With r2SCAN+rVV10, we obtain for the reaction O-[C6H12BO2]* + Hf(NMe2)4 → O-Hf(NMe2)3* + [C6H12BO2]NMe2 (Hf(NMe2)4 = tetrakis(dimethylamido)hafnium) at a full inhibitor layer of pinacolborane (bound by HBpin + H* → BC6H12O2* + H2; 3.3 per nm²) on a-HfO<sub>2</sub> with a surface OH coverage of 6.7 per nm² (simulation cell cross-section 1.19 nm²) (remark: not checked against measurements; from a constrained structure, not a true saddle; one patch of a glass that a learned potential made) a transition-state energy (relative to the separated reactants) of 5.85 eV and an activation barrier (from the adsorbed state) of 6.52 eV. With transition-state theory on rev-vdW-DF2//r2SCAN+rVV10, we obtain for the reaction RuO4 → RuO3* + O* at a full inhibitor layer of 2,2,6,6-tetramethyl-3,5-heptanedione (enol) (bound by Hthd → C11H19O2* + ½ H2; 1.7 per nm²) on clean TiN(100) (supercell area 1.78 nm², p<sub>gas</sub> = 10 Pa) (remark: not checked against measurements; from a constrained structure, not a true saddle; its electronic state is in doubt; no saddle was found; with estimated vibrations) a log10 of the reaction probability per collision (250 °C) of 0.0. Calculations on the reaction Hf(NMe2)4 → Hf(NMe2)3* + NMe2* (Hf(NMe2)4 = tetrakis(dimethylamido)hafnium) at a full inhibitor layer of butyltrihydroxysilane (bound by Si(nBu)(OH)3 → SiC4H11O3* + ½ H2; 5.1 per nm²), less one molecule per cell, on clean Ru(0001) (supercell area 1.57 nm², p<sub>gas</sub> = 10 Pa) with transition-state theory on optB88-vdW//r2SCAN+rVV10 (remark: not checked against measurements; from a constrained structure, not a true saddle; the final products' energy is unknown; the reference layer relaxed to a lower form; with estimated vibrations) yield a log10 of the net rate per site in s⁻¹, ignoring competing reactions (150 °C) of -47.4, a log10 of the net rate per site in s⁻¹, ignoring competing reactions (250 °C) of -39.6 and a log10 of the net rate per site in s⁻¹, ignoring competing reactions (350 °C) of -34.3. Calculations on the reaction O-H* + Mo(MeCp)(CO)2(NO) → O-Mo(CO)2(NO)* + MeCpH (Mo(MeCp)(CO)2(NO) = dicarbonyl(methylcyclopentadienyl)(nitrosyl)molybdenum) at a full inhibitor layer of (dimethylamino)trimethylsilane (bound by SiMe3(NMe2) + H* → SiC3H9* + C2H7N; 2.8 per nm²), less one molecule per cell, on amorphous SiO2 with 4.1 OH per nm² (1.45 nm² cell, gas at 10 Pa) with transition-state theory on optB88-vdW//r2SCAN+rVV10 (remark: not checked against measurements; from a constrained structure, not a true saddle; includes a rearrangement of the surface; one patch of a glass that a learned potential made; the slab has a lower form; with estimated vibrations) yield a log10 of the net rate per site in s⁻¹, ignoring competing reactions (150 °C) of -5.3, a log10 of the net rate per site in s⁻¹, ignoring competing reactions (250 °C) of -4.1 and a log10 of the net rate per site in s⁻¹, ignoring competing reactions (350 °C) of -3.6. With transition-state theory on optB88-vdW//r2SCAN+rVV10, we obtain for tetrakis(tert-butoxo)hafnium adsorbed on a full inhibitor layer of butanethiol (bound by BuSH → C4H9S* + ½ H2; 6.1 per nm²), less one molecule per cell, on clean W(110) (supercell area 1.48 nm², p<sub>gas</sub> = 10 Pa) (remark: not checked against measurements; the reference layer relaxed to a lower form; with estimated vibrations) a log10 of the equilibrium fractional coverage by the intact molecule, ignoring reactions (250 °C) of -5.0.